Computed values

Hf<sub>3</sub>In<sub>2</sub> (R-3m, #166), 2 GPa by AM05 => average DOS within approximately ±0.2 eV of the Fermi level 0.943 states/eV per atom
BiVF<sub>6</sub> (R-3, #148), at the lattice parameters of BiCrF<sub>6</sub> by PBEsol => average DOS within approximately ±0.2 eV of the Fermi level 0.939 states/eV per atom, spin polarization P close to the Fermi level 100 %, largest local spin magnetic moment μ<sub>spin</sub> 1.707 Bohr magnetons
C54 TiGe<sub>2</sub> (Fddd, #70), +0.5% isotropic strain within the (010) plane by r2SCAN+SOC => average DOS within approximately ±0.2 eV of the Fermi level 0.339 states/eV per atom, ΔE vs. the undeformed cell 0.907 meV per atom, average in-plane stress (tensile positive) 1.753 GPa
MgCuF<sub>6</sub> (C2/m, #12) by PBEsol (remark: doubtful) => average DOS within approximately ±0.2 eV of the Fermi level 0.430 states/eV per atom
CaYPd<sub>2</sub>Sn<sub>2</sub> (P-3m1, #164) by HSE06 => average DOS within approximately ±0.2 eV of the Fermi level 0.388 states/eV per atom
AuAg<sub>6</sub> (R-3m, #166), 10 GPa by r2SCAN+D3(BJ) => average DOS within approximately ±0.2 eV of the Fermi level 0.256 states/eV per atom
MnFe2Pt2Pd5 (P4mm) by vdW-DF2 => average DOS within approximately ±0.2 eV of the Fermi level 0.938 states/eV per atom, spin polarization P close to the Fermi level -35.73 %, largest local spin magnetic moment μ<sub>spin</sub> 3.876 Bohr magnetons
NbCo<sub>7</sub> (Fm-3m, #225) by AM05 => average DOS within approximately ±0.2 eV of the Fermi level 1.142 states/eV per atom, spin polarization P close to the Fermi level -49.91 %, largest local spin magnetic moment μ<sub>spin</sub> 1.738 Bohr magnetons
YSn3 (Cmcm), at 2 GPa by MS-B86bl => average DOS within approximately ±0.2 eV of the Fermi level 0.376 states/eV per atom
SiSb<sub>3</sub> (R-3m, #166) by WC => average DOS within approximately ±0.2 eV of the Fermi level 0.383 states/eV per atom
Pd<sub>3</sub>Cu<sub>2</sub>In<sub>2</sub> (R-3m, #166), -1% isotropic strain within the (0001) plane by r2SCAN+SOC => average DOS within approximately ±0.2 eV of the Fermi level 0.336 states/eV per atom
Ba<sub>3</sub>Zn<sub>2</sub>Sn<sub>4</sub> (C2/m, #12), +1% isotropic strain within the (001) plane by optB88-vdW => average DOS within approximately ±0.2 eV of the Fermi level 0.247 states/eV per atom
Pd<sub>3</sub>Au<sub>2</sub>In<sub>2</sub> (C2/m, #12) by BEEF-vdW => average DOS within approximately ±0.2 eV of the Fermi level 0.325 states/eV per atom
PtAuPb<sub>2</sub> (Pmma, #51) by SCAN+rVV10 => average DOS within approximately ±0.2 eV of the Fermi level 0.400 states/eV per atom, energy relative to the P-3m1 phase 50.64 meV per atom
Y<sub>2</sub>TaNbSi<sub>2</sub> (P-4m2, #115) by HSE03 => average DOS within approximately ±0.2 eV of the Fermi level 0.938 states/eV per atom
Cu<sub>3</sub>Ni (P6<sub>3</sub>/mmc, #194) by PBEsol => average DOS within approximately ±0.2 eV of the Fermi level 0.482 states/eV per atom